Simulation summary

When rhombohedral Ti3VC2 (#166) is calculated with r2SCAN, the phonon-limited resistivity at 300 K is 56 μΩ cm.
We ran PBEsol on tetragonal Ti4CN2 (#139) and found that its phonon-limited resistivity at 300 K is 33 μΩ cm.
When tetragonal CaPd5Si (#123) is calculated with r2SCAN, the phonon-limited resistivity at 300 K is 8 μΩ cm.
We ran PBEsol on W2B3 (Imm2) and found that its phonon-limited resistivity at 300 K is 13 μΩ cm.
We ran PBEsol on orthorhombic WCuAl (#74) (using the TaCuAl cell parameters) and found that its phonon-limited resistivity at 300 K is 44 μΩ cm.
We ran r2SCAN on hexagonal Mo4SnGeC2 (#187) (using the Mo4AlGeC2 cell parameters) and found that its phonon-limited resistivity at 300 K is 44 μΩ cm.
When hexagonal IrB (#194) is calculated with r2SCAN, the phonon-limited resistivity at 300 K is 8 μΩ cm.
We ran PBEsol on tetragonal BaCaMg (#129) and found that its phonon-limited resistivity at 300 K is 43 μΩ cm.
We ran PBEsol on rhombohedral Au2AgSi (#166) and found that its phonon-limited resistivity at 300 K is 13 μΩ cm.
When InAuNiSn (P3m1) (+1.5% biaxial strain in the (11-20) plane, other dimensions held) is calculated with r2SCAN, the phonon-limited resistivity at 300 K is 10 μΩ cm.
We ran r2SCAN on AuAg2Zn (P4/mmm) (on the lattice of AuCu2Zn) and found that its phonon-limited resistivity at 300 K is 3 μΩ cm.
When Nb3Ta4Mo (P4/mmm) is calculated with r2SCAN, the phonon-limited resistivity at 300 K is 18 μΩ cm.
We ran PBEsol on VMo (P4/nmm) and found that its phonon-limited resistivity at 300 K is 6 μΩ cm.
When tetragonal TiTa2Nb5 (#139) (using the TiTa2W5 cell parameters) is calculated with PBEsol, the phonon-limited resistivity at 300 K is 19 μΩ cm.
We ran r2SCAN on Zr2PtCuAl4 (Amm2) and found that its phonon-limited resistivity at 300 K is 48 μΩ cm.
When rhombohedral SrPd2In (#166) is calculated with r2SCAN, the phonon-limited resistivity at 300 K is 10 μΩ cm.
We ran r2SCAN on rhombohedral BaRh2In (#166) and found that its phonon-limited resistivity at 300 K is 52 μΩ cm.
When hexagonal Ti4C2GeZn (#187) (using the Ti4C2GeSn cell parameters) is calculated with PBEsol, the phonon-limited resistivity at 300 K is 26 μΩ cm.
When tetragonal ZrTi2Si2 (#127) is calculated with r2SCAN, the phonon-limited resistivity at 300 K is 26 μΩ cm.
We ran r2SCAN on LaCuGa2Al (Imm2) and found that its phonon-limited resistivity at 300 K is 17 μΩ cm.
We ran r2SCAN on orthorhombic LaYPdGa (#38) and found that its phonon-limited resistivity at 300 K is 80 μΩ cm.
When monoclinic ZrTa2TiSi2 (#8) is calculated with r2SCAN, the phonon-limited resistivity at 300 K is 30 μΩ cm.
When trigonal PdRh2 (#164) is calculated with PBEsol, the phonon-limited resistivity at 300 K is 8 μΩ cm.
We ran r2SCAN on trigonal Ag2CuAl3 (#156) and found that its phonon-limited resistivity at 300 K is 7 μΩ cm.
When orthorhombic Ti4Mo3Pt (#47) is calculated with PBEsol, the phonon-limited resistivity at 300 K is 22 μΩ cm.
We ran r2SCAN on Sr2IrPdN2 (Pmmm) (remark: doubtful) and found that its phonon-limited resistivity at 300 K is 5 μΩ cm.
We ran PBEsol on trigonal Sc2AuGa3 (#156) and found that its phonon-limited resistivity at 300 K is 32 μΩ cm.
When orthorhombic Ba2SrCa (#65) is calculated with r2SCAN, the phonon-limited resistivity at 300 K is 49 μΩ cm.
When hexagonal Zr3CuGa5 (#189) is calculated with PBEsol, the phonon-limited resistivity at 300 K is 114 μΩ cm.
When TaGe2 (P6222) is measured, the resistivity is 70.5 μΩ cm (298 K). We ran PBEsol on tetragonal TaGe2 (#129) and found that its phonon-limited resistivity at 300 K is 25 μΩ cm.
When tetragonal Mg4IrCu3 (#123) is calculated with PBEsol, the phonon-limited resistivity at 300 K is 10 μΩ cm.
We ran PBEsol on tetragonal Ti2TaSi2 (#127) and found that its phonon-limited resistivity at 300 K is 16 μΩ cm.